First-principles data

r2SCAN+D3(BJ) run on MgScCu2 [Fm-3m, cubic] finished: density of states within about 0.4 eV of the Fermi level = 0.582 states/eV per atom
optPBE-vdW run on Pd2Cu3Ga8 [Cmmm, orthorhombic] finished: density of states within about 0.4 eV of the Fermi level = 0.310 states/eV per atom
r2SCAN+D3(BJ)+SOC run on Ta3W3C2N4 [P3m1, trigonal] finished: density of states within about 0.4 eV of the Fermi level = 0.169 states/eV per atom
r2SCAN+rVV10 run on Ni6In2N [P4/mmm, tetragonal], neutral Ni-site vacancy (13-fold site), calculated in a cell of 36 atoms finished: density of states within about 0.4 eV of the Fermi level = 0.716 states/eV per atom
r2SCAN+SOC run on V3W5 [Im-3m, cubic], Mo incorporated on the W sublattice (next to 8 W), sublattice concentration 1/20 finished: density of states within about 0.4 eV of the Fermi level = 0.612 states/eV per atom
r2SCAN+rVV10 run on LaScNi10 [Pmmm, orthorhombic], neutral La antisite on the Ni site (site 1 of 5), calculated in a cell of 24 atoms finished: density of states within about 0.4 eV of the Fermi level = 0.857 states/eV per atom, spin polarisation near the Fermi level = -35.28 %, net spin moment of the cell = 4.668 μB, largest spin moment on one atom = 0.478 μB
BEEF-vdW run on YCo3Cu2 [P6/mmm, hexagonal], neutral B interstitial defect, calculated in a cell of 36 atoms finished: density of states within about 0.4 eV of the Fermi level = 0.816 states/eV per atom, spin polarisation near the Fermi level = -47.73 %, net spin moment of the cell = 21.39 μB, largest spin moment on one atom = 1.525 μB
HSEsol run on Nb2WSi3C6 [P3m1, trigonal] finished: density of states within about 0.4 eV of the Fermi level = 0.210 states/eV per atom
r2SCAN+SOC run on NbCo [P63/mmc, hexagonal] finished: density of states within about 0.4 eV of the Fermi level = 1.127 states/eV per atom
r2SCAN+D3(BJ) run on BaSrCaRuO6 [F-43m, cubic] (remark: not the ground state) finished: density of states within about 0.4 eV of the Fermi level = 0.323 states/eV per atom, spin polarisation near the Fermi level = 96.83 %, largest spin moment on one atom = 1.202 μB
rVV10 run on TiPt2S2Se4 [P-3m1], Cl substituting for Se (site 1 of 2), 1 in 16 finished: density of states within about 0.4 eV of the Fermi level = 0.470 states/eV per atom
PBEsol run on TiPdGe [P-6m2], neutral Ge vacancy, 36-atom cell finished: density of states within about 0.4 eV of the Fermi level = 0.707 states/eV per atom